Calculated properties

We ran GGA-PBEsol on tetragonal C2Si2U3 (I4/mmm, No. 139) and found that its density of states within about 0.2 eV of the Fermi level is 1.564 states/eV per atom and its spin polarisation near the Fermi level is 55.47 %. We ran RPA@r2SCAN on tetragonal CoNi2PtSi4 (I4mm, No. 107) (remark: doubtful: it includes the strain energy of another functional's geometry) and found that its formation energy is -0.2 eV per atom.